NaBaAgSnSe$_4$ (I$\bar{4}$), (100) slab, 7.4 Å film | PBEsol+D3(BJ)+SOC | ionization energy 5.48 eV
Rb$_2$HOCl (P2$_1$/m), (010) slab, 4.4 Å film | HSE06 | ionization energy 5.66 eV
CsNaHgF$_6$ (P312), (11$\bar{2}$0) slab, 11.8 Å film | r2SCAN | ionization energy 7.95 eV
AuCuGa$_2$O$_4$ (P$\bar{6}$m2), (11$\bar{2}$0) slab, 4.5 Å film | PBEsol | ionization energy 4.77 eV
Pb$_4$O$_2$SBr$_2$ (C2/m), freestanding sheet, 1 layer | r2SCAN | ionization energy 5.64 eV
K$_3$BAs$_2$ (C2/c), (110) slab, 6.3 Å film | r2SCAN+D3(BJ)-ATM+SOC | ionization energy 3.02 eV
AuGaSe$_2$ (P4$_2$/m), (101) slab, 4.4 Å film | r2SCAN | ionization energy 5.69 eV
K2HgTe2 (C2/m), (010) surface, 14.1 Å film | PBEsol | ionization energy 4.75 eV
KScO$_2$ (P6$_3$/mmc), (11$\bar{2}$0) slab, 4.8 Å film | SG4 | ionization energy 3.13 eV
Ba$_4$As$_2$O (I4mm), (100) slab, 5.1 Å film | vdW-DF-cx | ionization energy 1.49 eV
W$_5$S$_7$Se$_3$ (Cm), freestanding sheet, 2 layers | TM (remark: doubtful) | ionization energy 5.07 eV
Mg$_2$SeTe (R$\bar{3}$m), (11$\bar{2}$0) slab, 12.1 Å film | TASK | ionization energy 4.99 eV